First-principles data

PET-OMat-S (machine-learned potential) predicts that Mg3AlSi8 [R-3m] (remark: doubtful: the cell and its end members may not have kept one structure) has a mixing enthalpy with respect to R-3m MgSi2 and R-3m AlSi2 of 15.03 meV per atom.